DFT results

According to transition-state theory on ωB97M-V//r2SCAN+rVV10 (no better than guessing on published processes), the initial uptake of tricarbonyl(trimethylenemethane)ruthenium with no inhibitor on Si0.5Ge0.5(100)-(2×1), with one H on each dimer atom versus amorphous SiO2 with 4.1 OH per nm² (10 Pa precursor partial pressure) (remark: r2SCAN+rVV10 missed its lab check on sticking probabilities; first steps on ideal surfaces, not a film's selectivity; one patch of a glass that a learned potential made; the reference surface relaxed to a lower form; the slab has a lower form; this approach missed its lab check on selectivity; uptake on H-terminated SiGe is rough) has a log10 of the uptake rate on H-terminated SiGe over that on SiO2 (150 °C) of -13.2 and a log10 of the uptake rate on H-terminated SiGe over that on SiO2 (250 °C) of -9.5.